orthorhombic ordered W0.5Mo0.5 (Cmmm); GGA-PBEsol; density of states within about 0.4 eV of the Fermi energy: 0.577 states/eV per atom
gamma-titanium monohydride (P42/mmc), ε_biax = +1.5% in the (001) plane; GGA-PBE; average volume per atom: 10.2 Å³/atom
RuNiGe2 (P21/m), +1.2% biaxial strain in the (001) plane; GGA-PBE; density of states within about 0.2 eV of the Fermi energy: 0.415 states/eV per atom
InAl5N6 (Cm), +1.2% biaxial strain in the (100) plane; r²SCAN; average volume per atom: 11.3 Å³/atom
trigonal In3As2Sb (P3m1); GGA-PBE; ΔH_f: -0.18 eV atom⁻¹
rhombohedral Ta4Nb3C7 (R-3m), ε_biax = +1% in the (0001) plane; GGA-PBE; density of states within about 0.4 eV of the Fermi energy: 0.343 states/eV per atom; strain energy: 4.234 meV/atom; avg. in-plane stress (+ = tension): 5.893 GPa
Al2PAs (P3m1), +1% biaxial strain in the (0001) plane; GFN1-xTB (tight binding); strain energy: 1.971 meV/atom; avg. in-plane stress (+ = tension): 1.442 GPa
trigonal TaMoN2 (P-3m1), ε_biax = -0.8% in the (10-10) plane; GGA-PBEsol; lattice parameter c: 5.685 Å; ρ: 12.56 g/cm3; mean NN distance: 2.173 Å; smallest first-neighbour distance of tantalum: 2.188 Å; maximum distance from Ta to its first-shell neighbors: 2.190 Å; ε_⊥ (normal to the (10-10) plane): 0.624 %
cubic K2MgZrO4 (F-43m); MACE-MPA-0 (machine-learned potential) (remark: without LO-TO splitting); highest optical phonon frequency at Γ: 837 cm-1
trigonal Si3CGe2 (P3m1), P = 8 GPa; GGA-PBE; density of states within about 0.2 eV of the Fermi energy: 0.189 states/eV per atom
Sn3Si3N8 (R3); HSE06@PBE; computed lowest direct bandgap: 2.840 eV
monoclinic In2CuSn (C2/m), P = 0.5 GPa; GGA-PBE; density of states within about 0.2 eV of the Fermi energy: 0.385 states/eV per atom; Fermi velocity averaged over the Fermi surface: 11.19 10⁵ m/s
Heusler MgNi2In (Fm-3m); GGA-PBE; softest optical mode frequency at q = 0 (negative if unstable): 129.3 cm-1
orthorhombic PbBiFeTiO6 (Imm2), ε_biax = +1% in the (001) plane; r²SCAN; CBM effective mass: 1.49 m_0
MgSnO2 (P4mm); LDA (VWN); computed energy band gap: 1.45 eV
Zn3InScO6 (R3m), +1% uniaxial strain along [11-20]; r²SCAN; mean transverse strain ε_trans: -0.384 %
Be2Zn2SeSTe2 (P3m1); PET-OMat-S (machine-learned potential); arithmetic mean of the Voigt and Reuss shear moduli: 27.56 GPa; VRH Young's modulus: 70.78 GPa; elastic constant C11: 86.42 GPa; elastic constant C12: 40.49 GPa; elastic constant C13: 28.29 GPa; elastic constant C33: 128.6 GPa
monoclinic Li4Mn3ZnO8 (C2/m); r²SCAN; net spin moment: 0.69 Bohr magnetons per atom
orthorhombic TiAl3 (titanium trialuminide) (Pmm2); r²SCAN; density of states within about 0.2 eV of the Fermi energy: 0.612 states/eV per atom; Fermi velocity averaged over the Fermi surface: 4.840 10⁵ m/s; E − E(C2/m): -100.0 meV/atom
hexagonal ordered Hf0.5Zr0.5N (P-6m2), +1.6% [1-100] uniaxial strain; GGA-PBEsol; average volume per atom: 11.7 Å³/atom
ZrVSe3Te, sheet; r²SCAN (remark: doubtful); work function Φ: 5.24 eV
trigonal ordered Ge0.5Si0.5C (P3m1), P3m1 configuration, 25% heteroatomic pairs; HSE06@PBE; computed energy band gap: 2.58 eV
h-MgO (P63/mmc), at 4 GPa; LDA; softest optical mode frequency at q = 0 (negative if unstable): 297.3 cm-1
cubic Ca2SnZrO6 (Fm-3m), P = 5 GPa; PET-MAD-S 1.6+D3(BJ) (machine-learned potential) (remark: without LO-TO splitting); highest optical phonon frequency at Γ: 931 cm-1
GaP (P-6m2), at 1.5 GPa; revTPSS (remark: doubtful: it includes the strain energy of another functional's geometry); H − H(P63/mmc): -38.87 meV/atom
orthorhombic SiPBr (Ima2); PBE+D3(BJ); maximum distance from P to its first-shell neighbors: 2.155 Å
trigonal ordered Zr0.5Ti0.5S2 (P-3m1); LDA (remark: doubtful: it includes the strain energy of another functional's geometry); ΔH_f: -1.55 eV atom⁻¹
ZnMn2O4 (I41/amd), -2.4% uniaxial strain along [001]; GGA-PBEsol (remark: not the ground state); a: 5.734 Å; lattice parameter c: 9.069 Å; ρ: 5.330 g/cm3; mean NN distance: 1.931 Å; smallest first-neighbour distance of oxygen: 1.925 Å; maximum distance from O to its first-shell neighbors: 1.966 Å [experiment: unstrained ZnMn2O4 (hetaerolite, I41/amd): density 5.2 g/cm³; unstrained ZnMn2O4 (tetragonally distorted spinel, I41/amd): a = 8.077 Å]
cubic Laves phase ThIr2; LDA; density of states within about 0.2 eV of the Fermi energy: 0.961 states/eV per atom
orthorhombic Ag2CuSn (Pmn21), P = 4 GPa; GGA-PBE; computed energy band gap: 0.00 eV
monoclinic CuNbO2S (Cc); GGA-PBEsol; ρ: 5.566 g/cm3; mean NN distance: 1.995 Å; a: 9.407 Å; cell length b: 5.411 Å; lattice parameter c: 6.670 Å; β (conventional cell): 129.2 deg
tetragonal CsKSn2Cl6 (P4/mmm); SevenNet-l3i5 (machine-learned potential); arithmetic mean of the Voigt and Reuss shear moduli: 8.14 GPa; VRH Young's modulus: 21.72 GPa; elastic constant C11: 46.66 GPa; elastic constant C12: 9.28 GPa; elastic constant C13: 9.53 GPa; elastic constant C33: 46.50 GPa